DFT results

We ran RPBE//rev-vdW-DF2 on Ti(CH3)Cl3/Al3Ti(110) (Al termination, CH3CH(CH2)CH3 precoverage 3.6 nm⁻²) (cell cross-section 1.4 nm^2) (remark: the same calculation in rev-vdW-DF2 missed its lab check on clean surfaces; it binds differently on the clean surface) and found that its change in adsorbate binding energy from the clean surface (positive = weakened, negative = strengthened) is 1.23 eV. When Ni(CH2CHCH2)2 adsorbed on Ni/Si-terminated NiSi(111) precovered with 2.6 N(CH3)2 per nm² (1.16 nm² cell) is calculated with rev-vdW-DF2 (remark: this method missed its lab check on clean surfaces; the layer rearranges into a higher form than its reference, and a lower one may exist; it binds differently on the clean surface), the change in adsorbate binding energy from the clean surface (positive = weakened, negative = strengthened) is 1.59 eV. When MoO2(acac)2 adsorbed on Mo(110) precovered with 5.7 CH3 per nm² (1.75 nm² cell, acac: acetylacetonate) is calculated with rev-vdW-DF2 (remark: this method missed its lab check on clean surfaces; an adsorbed state may be short-lived), the change in adsorbate binding energy from the clean surface (positive = weakened, negative = strengthened) is 2.13 eV. We ran rev-vdW-DF2 on BH2 on Ir(111) precovered with C5HF6O2 (hfac) at 1.9 per nm² (1.61 nm² cell, hfac: hexafluoroacetylacetonate) (remark: this method missed its lab check on clean surfaces; the clean surface's cell may differ in width) and found that its change in adsorbate binding energy from the clean surface (positive = weakened, negative = strengthened) is 0.09 eV. We ran r2SCAN+rVV10//rev-vdW-DF2 on SiH2Cl2* on TaSi2(10-12) (Si-terminated) with 7.9 Br per nm² pre-adsorbed (cell cross-section 1.53 nm^2) (remark: the same calculation in rev-vdW-DF2 missed its lab check on clean surfaces; the surface itself rearranges; an adsorbed state may be short-lived; it may split as it lands; the layer has a lower arrangement that the search missed; may include a further rebuilding of the surface; it binds differently on the clean surface) and found that its change in adsorbate binding energy from the clean surface (positive = weakened, negative = strengthened) is 0.58 eV. We ran RPBE//rev-vdW-DF2 on SiHCl3 on Si-terminated C54 TiSi2(111) with preadsorbed N(CH3)2 (3.7 nm⁻²) (cell cross-section 1.36 nm^2) (remark: the same calculation in rev-vdW-DF2 missed its lab check on clean surfaces; a pose with a barely broken bond is lower; an adsorbed state may be short-lived) and found that its change in adsorbate binding energy from the clean surface (positive = weakened, negative = strengthened) is 0.03 eV. We ran RPBE//rev-vdW-DF2 on COOH* on Ru(0001) at an acac precoverage of 2.5 nm⁻² (1.59 nm² cell, acac: acetylacetonate) (remark: the same calculation in rev-vdW-DF2 missed its lab check on clean surfaces; the clean surface's cell may differ in width) and found that its change in adsorbate binding energy from the clean surface (positive = weakened, negative = strengthened) is -0.26 eV. We ran r2SCAN+rVV10//rev-vdW-DF2 on Sc(N(CH3)2)3 adsorbed on Al/Sc-terminated Al3Sc(111) precovered with 3.4 CH3CH(CH2)CH3 per nm² (cell cross-section 2.03 nm^2) (remark: the same calculation in rev-vdW-DF2 missed its lab check on clean surfaces; it binds differently on the clean surface) and found that its change in adsorbate binding energy from the clean surface (positive = weakened, negative = strengthened) is 2.06 eV. When Ni(CH2CHCH) on Al/Ni-terminated NiAl(110) in the presence of preadsorbed Al(CH3) (6.4 × 10¹⁴ cm⁻²) (cell cross-section 0.94 nm^2) is calculated with r2SCAN+rVV10//rev-vdW-DF2 (remark: the same calculation in rev-vdW-DF2 missed its lab check on clean surfaces; the layer rearranges into a higher form than its reference, and a lower one may exist; an adsorbed state may be short-lived; it binds differently on the clean surface), the change in adsorbate binding energy from the clean surface (positive = weakened, negative = strengthened) is 0.34 eV. We ran rev-vdW-DF2 on Rh(CH2CHCH2)3 on NH-precovered Rh(211) (7.9 NH/nm²) (cell cross-section 1.78 nm^2) (remark: this method missed its lab check on clean surfaces; an adsorbed state may be short-lived; it may split as it lands) and found that its change in adsorbate binding energy from the clean surface (positive = weakened, negative = strengthened) is 2.59 eV. We ran optB88-vdW//rev-vdW-DF2 on Cu(dmap)2 adsorbed on Al-terminated θ-CuAl2(001) precovered with 3.8 CH3 per nm² (1.83 nm² cell, dmap: 1-dimethylamino-2-propoxide) (remark: the same calculation in rev-vdW-DF2 missed its lab check on clean surfaces; the surface itself rearranges; the layer rearranges into a higher form than its reference, and a lower one may exist; a pose with a barely broken bond is lower; an adsorbed state may be short-lived; a bond is so stretched that an adsorbate may be little more than its pieces; the search may have missed a lower arrangement of the layer; the clean surface was searched harder than the layer) and found that its change in adsorbate binding energy from the clean surface (positive = weakened, negative = strengthened) is 0.17 eV. We ran r2SCAN+rVV10//rev-vdW-DF2 on Co(CH2CHCH2)(CO)3/CoSi2(111) (Si termination, CH3 precoverage 5.4 nm⁻²) (cell cross-section 1.49 nm^2) (remark: the same calculation in rev-vdW-DF2 missed its lab check on clean surfaces; the surface itself rearranges; it binds differently on the clean surface) and found that its change in adsorbate binding energy from the clean surface (positive = weakened, negative = strengthened) is -1.21 eV. When Al(C2H5)3 on Al/Ir-terminated IrAl(110) in the presence of preadsorbed CH2CHCH2 (2.9 × 10¹⁴ cm⁻²) (cell cross-section 1.02 nm^2) is calculated with RPBE//rev-vdW-DF2 (remark: the same calculation in rev-vdW-DF2 missed its lab check on clean surfaces; an adsorbed state may be short-lived; it may split as it lands; a bond is so stretched that an adsorbate may be little more than its pieces), the change in adsorbate binding energy from the clean surface (positive = weakened, negative = strengthened) is 1.69 eV. We ran RPBE//rev-vdW-DF2 on SiHCl3/Mo3Si(110) (Si termination, N(CH3)2 precoverage 3.7 nm⁻²) (cell cross-section 1.35 nm^2) (remark: the same calculation in rev-vdW-DF2 missed its lab check on clean surfaces; the search may have missed a lower arrangement of the layer; it binds differently on the clean surface) and found that its change in adsorbate binding energy from the clean surface (positive = weakened, negative = strengthened) is 0.05 eV. When Co(CO)(NO) adsorbed on Al/Co-terminated CoAl(110) precovered with 11.0 O per nm² (0.91 nm² cell) is calculated with rev-vdW-DF2 (remark: this method missed its lab check on clean surfaces; the surface itself rearranges; a ligand is bound by another atom than usual), the change in adsorbate binding energy from the clean surface (positive = weakened, negative = strengthened) is 0.91 eV. We ran rev-vdW-DF2 on SiH2Cl2 adsorbed on Si-terminated IrSi(011) (b < a < c) precovered with 7.6 Si nm⁻² (cell cross-section 1.57 nm^2) (remark: this method missed its lab check on clean surfaces; an adsorbed state may be short-lived) and found that its change in adsorbate binding energy from the clean surface (positive = weakened, negative = strengthened) is 0.01 eV.